Simulation summary

DFT-r2SCAN predicts that an O vacancy in amorphous In-Ga-Zn oxide (In:Ga:Zn = 10:1:1) (remark: a learned potential made the glass; not checked against measurements) has a standard deviation over samples of the long-range migration barrier from the deepest site (charge +2) of 0.18 eV.
HISS gives interstitial H in amorphous In-Al-Zn oxide (In:Al:Zn = 3:1:2) (remark: a learned potential made the glass; the activation energy is too high, to judge by measurements on In-Ga-Zn oxides) a standard deviation over samples of the long-range migration barrier from the deepest site (charge +1) of 0.16 eV.
DFT-HSE06 predicts that V_O defect in amorphous In-Ga-Zn oxide, In/Ga/Zn = 4/1/1 (remark: a learned potential made the glass; not checked against measurements) has a standard deviation over samples of the long-range migration barrier from the deepest site (charge +2) of 0.19 eV.